Computed values

InAlCdO$_{4}$ (R3m, no. 160) by PBEsol → ρ$_{calc}$ 6.148 g/cc, ⟨d$_{NN}$⟩ 1.997 angstrom, cell parameter a 3.321 angstrom, lattice parameter c 27.00 angstrom, average nearest-neighbor distance at the 4-coordinate Cd site 2.155 angstrom
Pd$_{4}$SiGe$_{3}$ (Pm, no. 6) by PBE → ρ$_{calc}$ 8.600 g/cc, ⟨d$_{NN}$⟩ 2.503 angstrom, cell parameter a 5.810 angstrom, b lattice parameter 3.536 angstrom, lattice parameter c 6.313 angstrom, ∠(a, c) of the conventional cell 90.02 °
K$_{3}$Li$_{3}$Bi$_{2}$ (P$\bar{6}$m2, no. 187) by r2SCAN → ρ$_{calc}$ 3.362 g/cc, ⟨d$_{NN}$⟩ 3.229 angstrom, cell parameter a 5.614 angstrom, lattice parameter c 10.06 angstrom, average distance from the Li site to the atoms in its nearest-neighbour shell 3.556 angstrom
Sb$_{2}$Te$_{3}$ (Immm, no. 71) by PBE+D3(BJ) → ρ$_{calc}$ 6.813 g/cc, ⟨d$_{NN}$⟩ 3.080 angstrom, cell parameter a 4.354 angstrom, b lattice parameter 6.253 angstrom, lattice parameter c 22.43 angstrom, minimum distance from Sb to any other atom 3.038 angstrom; vs observed: Sb2Te3 (R-3m): density 6.5 g/cm³ (300 K)